HCHO(ads) → CH₂(ads) + O(ads) on Mo(110) at a N(CH₃)₂ precoverage of 4.5 nm⁻², lateral cell area: 1.12 nm² by optB88-vdW//rev-vdW-DF2 (remark: the same calculation in rev-vdW-DF2 missed its lab check on clean surfaces' barriers; the layer rearranges into a higher form than its reference, and a lower one may exist; any barrier to entering the layer is left out) → energy of the transition state relative to the gas-phase reactant -1.17 eV